Computed values

HSEsol run on Sr2InSi in Amm2 finished: density of electronic states g(E) within roughly 0.2 eV on either side of the Fermi level = 0.249 states/eV per atom, average vF = 5.153 10⁵ m/s, G_VRH = 29.40 GPa, VRH-averaged elastic modulus E = 70.46 GPa, Poisson's ratio (Hill) = 0.198, polycrystalline longitudinal sound velocity = 4.292 km s⁻¹
HSE06 run on α-Zr in P63/mmc, +3% shear strain between [11-20] and [0001] finished: density of electronic states g(E) within roughly 0.2 eV on either side of the Fermi level = 0.612 states/eV per atom, average vF = 4.744 10⁵ m/s
HSE06 run on TiP-type AsZr in P63/mmc, external pressure of 5 GPa finished: density of electronic states g(E) within roughly 0.2 eV on either side of the Fermi level = 0.230 states/eV per atom
WC run on CaYC4 in Cmmm finished: density of electronic states g(E) within roughly 0.2 eV on either side of the Fermi level = 0.151 states/eV per atom
LDA run on GeTiV in P-62m finished: density of electronic states g(E) within roughly 0.2 eV on either side of the Fermi level = 1.291 states/eV per atom, DOS spin polarization near EF = 12.53 %, largest single-site spin moment (m_max) = 0.244 μB
PBEsol run on Rh3TaTi4 in P4/mmm finished: density of electronic states g(E) within roughly 0.2 eV on either side of the Fermi level = 1.023 states/eV per atom
HISS run on Mg2Pb3 in R-3m (remark: doubtful) finished: density of electronic states g(E) within roughly 0.2 eV on either side of the Fermi level = 0.374 states/eV per atom
MVS run on B19 MoIr in Pmma finished: density of electronic states g(E) within roughly 0.2 eV on either side of the Fermi level = 0.656 states/eV per atom, average vF = 5.986 10⁵ m/s